Q: What does DFT (PBEsol) give for CsRbNa2Se2 (P4mm, tetragonal)?
A: The mean atomic volume is 31.6 A^3/atom.

Q: What does DFT (PBEsol) give for AgNa2YCl6 (R3) (on the lattice of KNa2YCl6)?
A: The lowest Γ-point phonon frequency excluding acoustic modes (imaginary reported as negative) is 25.15 cm-1, the relative permittivity ε_r (electronic contribution, averaged over directions) is 2.841, the orientationally averaged refractive index in the long-wavelength limit is 1.686 and the birefringence n_∥ − n_⊥ relative to the optic axis is -0.119.

Q: What does r2SCAN meta-GGA give for Ca2RhLiN (P4/mmm, tetragonal) (on the lattice of Ca2RhAgN)?
A: The ρ × λ parallel to the c axis is 7.176 10⁻¹⁶ Ω m².

Task: estimate the EAM (force field) result for Mg2Cu2Al (Immm).
Answer: lowest Γ-point phonon frequency excluding acoustic modes (imaginary reported as negative) -58.79 cm-1

Task: estimate the r2SCAN meta-GGA result for Zn3STeSe (Cc, monoclinic).
Answer: relative permittivity ε_r (electronic contribution, averaged over directions) 6.658 and orientationally averaged refractive index in the long-wavelength limit 2.580

Q: What does BEEF-vdW give for germania (Pa-3, cubic)?
A: The highest Γ-point phonon frequency of the simulation cell is 657.7 cm-1.

Q: What does DFT-LDA give for LuScGa4S8 (C2/m, monoclinic) (remark: doubtful: it includes the strain energy of another functional's geometry)?
A: The enthalpy of formation is -1.12 eV per atom.

Q: What does HSE06+D3(BJ) give for GeBiTe2Se (C2, monoclinic) (-0.5% biaxial strain in the (001) plane)?
A: The lowest Γ-point phonon frequency excluding acoustic modes (imaginary reported as negative) is 21.03 cm-1.

Q: What does r2SCAN+D3(BJ) give for CsBaSb (P4/nmm, tetragonal)?
A: The calculated energy band gap is 1.31 eV.

Task: estimate the r2SCAN meta-GGA result for Cd4SSe2Te (R3m) (+1% biaxial strain in the (10-10) plane) (remark: without LO-TO splitting).
Answer: highest Γ-point phonon frequency 268 cm-1

Q: What does r2SCAN meta-GGA give for Ga4P3As (P3m1, trigonal) (-1% biaxial strain in the (11-20) plane) (remark: doubtful)?
A: The relative permittivity ε_r (electronic contribution, averaged over directions) is 9.511 and the orientationally averaged refractive index in the long-wavelength limit is 3.084.

Q: What does SCAN+rVV10 give for Ti3Zn2Ga (P4/mmm, tetragonal)?
A: The density of states within about 0.2 eV of the Fermi energy is 0.879 states/eV per atom.